[r²SCAN on r²SCAN+rVV10 geometries] Si4O5N2 (amorphous), reaction Si-O + HBr → Si-Br + H-O of one molecule with one Si-O bond, single typical site: bond length 1.64 Å, Si under attack with 3 O and 1 N neighbors, departing O with 2 Si neighbors and a bond angle of 117° (remark: not checked against measurements; a learned potential made the glass): pre-reactive complex energy relative to the separated reactants (free molecule and empty glass) = 1.71 eV
[r²SCAN+rVV10] As2Se3 (amorphous), reaction As-As + H2 → As-H + H-As of one molecule with one As-As bond, at one 2.51 Å bond picked for a low transition state and as typical, with the attacked As bonded to 1 Se and 2 As, and the leaving As to 2 Se and 1 As at angles of 89° and 107° to the bond (remark: not checked against measurements; a learned potential made the glass): pre-reactive complex energy relative to the separated reactants (free molecule and empty glass) = 0.09 eV
[PBE0-D3(BJ) on r²SCAN+rVV10 geometries] HfSiO4 (amorphous), reaction Si-O + H2S → Si-SH + H-O of one molecule with one Si-O bond, for cleavage of an individual 1.63 Å Si–O bond chosen for a low-lying transition state, target Si bearing 4 O, departing O shared by 1 Si and 1 Hf, bridging angle 121° (remark: not checked against measurements; a learned potential made the glass; other bonds change too; the search is unsure in glasses with a metal): pre-reactive complex energy relative to the separated reactants (free molecule and empty glass) = -0.64 eV
[r²SCAN+rVV10] InGaZnO4 (amorphous), reaction Zn-O + NH3 → Zn-NH2 + H-O of one molecule with one Zn-O bond, one representative bond, r = 1.97 Å, attacked atom Zn (neighbors O ×5), leaving atom O (neighbors Zn ×1, In ×3, angles to the bond 92°/115°/139°) (remark: not checked against measurements; a learned potential made the glass; other bonds change too; the search is unsure in glasses with a metal): pre-reactive complex energy relative to the separated reactants (free molecule and empty glass) = -0.14 eV
[PBE0-D3(BJ) on r²SCAN+rVV10 geometries] hydrogenated amorphous SiC with 42 atomic percent hydrogen (simulated as Si40C44H60), reaction Si-C + CH3OH → Si-OCH3 + H-C of one molecule with one Si-C bond, one Si–C bond (1.88 Å, chosen for a low saddle-point energy), Si under attack 4-fold coordinated by C, leaving C 4-fold by Si at 85°, 119° and 137° to the bond (remark: not checked against measurements; the glass is a bond-switching model): pre-reactive complex energy relative to the separated reactants (free molecule and empty glass) = -0.28 eV
[PBE0-D3(BJ) on r²SCAN+rVV10 geometries] Na2Si2O5 (amorphous), reaction Si-O + HF → Si-F + H-O of one molecule with one Si-O bond, attack on Si bonded to 4 O, cleaving one typical 1.61 Å bond to O that bridges 2 Si at 162° (remark: not checked against measurements; a learned potential made the glass; other bonds change too; the search is unsure in glasses with a metal): pre-reactive complex energy relative to the separated reactants (free molecule and empty glass) = -0.04 eV